First-principles data

With r²SCAN+rVV10, we obtain for amorphous Al39Hf37Mg24 oxide (remark: a learned potential made the glass) a constant-volume specific heat (harmonic approximation, 100 K) of 0.149 J/g·K, a constant-volume specific heat (harmonic approximation, 150 K) of 0.241 J/g·K, a constant-volume specific heat (harmonic approximation, 200 K) of 0.318 J/g·K, a constant-volume specific heat (harmonic approximation, 250 K) of 0.378 J/g·K, a constant-volume specific heat (harmonic approximation, 300 K) of 0.423 J/g·K and a constant-volume specific heat (harmonic approximation, 400 K) of 0.483 J/g·K.